First-principles data

Within HSE06, niobium incorporated on the silicon sublattice in zinc-blende Ge0.5Si0.5 (ordered model, q = -1, spin moment 2 μ_B) (remark: from a small supercell, whose images affect the defect strongly) is found to have a Nb–Ge distance to the 4 nearest Ge neighbors of 2.52 Å and a Nb–Ge stretching force constant for the 4 nearest Ge neighbors of 9.7 eV/Å².